First-principles data

transition-state theory on optB88-vdW//r2SCAN+rVV10 gives the reaction O-[C3H9Si]* + ZrCl4 → O-ZrCl3* + [C3H9Si]Cl at a full inhibitor layer of (dimethylamino)trimethylsilane (bound by SiMe3(NMe2) + H* → SiC3H9* + C2H7N; 2.8 per nm²) on a-SiO₂ with an OH site density of 4.1 sites/nm² (at a gas pressure of 10 Pa, in a 1.45 nm² simulation cell) (remark: not checked against measurements; one patch of a glass that a learned potential made; the slab has a lower form; with estimated vibrations) a lg(r_net / s⁻¹) per site, competing pathways excluded, T = 150 °C of -13.3, a lg(r_net / s⁻¹) per site, competing pathways excluded, T = 250 °C of -11.0 and a lg(r_net / s⁻¹) per site, competing pathways excluded, T = 350 °C of -9.4.

transition-state theory on r2SCAN+rVV10 gives the reaction N-H* + Mo(cht)(CO)3 → N-Mo(CO)3(cht·H)* (Mo(cht)(CO)3 = tricarbonyl(cycloheptatriene)molybdenum) on amorphous Si3N4 with 4.3 NH2 and 4.3 NH per nm² (1.16 nm² cell, gas at 10 Pa) (remark: this method missed its lab check on sticking probabilities; a higher saddle may lie on the way; a lower path may exist; its edge-sharing tetrahedra may be unusually reactive; one patch of a glass that a learned potential made; the product can fall back, so it assumes a further step that takes 1 s; the slab has a lower form; with estimated vibrations) a lg(r_net / s⁻¹) per site, competing pathways excluded, T = 150 °C of -19.1, a lg(r_net / s⁻¹) per site, competing pathways excluded, T = 250 °C of -18.3, a lg(r_net / s⁻¹) per site, competing pathways excluded, T = 350 °C of -17.7 and a lg(r_net / s⁻¹) per site, competing pathways excluded, T = 450 °C of -17.3.

transition-state theory on ωB97M-V//r2SCAN+rVV10 gives the reaction [C6H6N]* + Ru(tmm)(CO)3 → [C6H6N]Ru(tmm)(CO)2* + CO (Ru(tmm)(CO)3 = tricarbonyl(trimethylenemethane)ruthenium) at a full inhibitor layer of aniline (bound by aniline + OH* → C6H6N* + H2O; 4.5 per nm²), less one molecule per cell, on a-Al₂O₃ with an OH site density of 7.2 sites/nm² (at a gas pressure of 10 Pa, in a 1.11 nm² simulation cell) (remark: not checked against measurements; an unconfirmed saddle; one patch of a glass that a learned potential made; the slab has a lower form; with estimated vibrations) a lg(r_net / s⁻¹) per site, competing pathways excluded, T = 150 °C of -14.0, a lg(r_net / s⁻¹) per site, competing pathways excluded, T = 250 °C of -11.7 and a lg(r_net / s⁻¹) per site, competing pathways excluded, T = 350 °C of -10.1.

transition-state theory on r2SCAN+rVV10 gives the reaction Ru(tmm)(CO)3 → C7H5O3Ru* + H* (by C-H scission; Ru(tmm)(CO)3 = tricarbonyl(trimethylenemethane)ruthenium) at a full inhibitor layer of CF3COOH (bound by CF3COOH → C2O2F3* + ½ H2; 6.3 per nm²), less one molecule per cell, on bare Ru(0001) surface (at a gas pressure of 10 Pa, in a 1.57 nm² simulation cell) (remark: not checked against measurements; from a constrained structure, not a true saddle; the inhibitors move aside, over an unknown barrier; the top may be a constrained point on the way into the layer; with estimated vibrations) a lg(r_net / s⁻¹) per site, competing pathways excluded, T = 150 °C of -21.7, a lg(r_net / s⁻¹) per site, competing pathways excluded, T = 250 °C of -17.9 and a lg(r_net / s⁻¹) per site, competing pathways excluded, T = 350 °C of -15.2.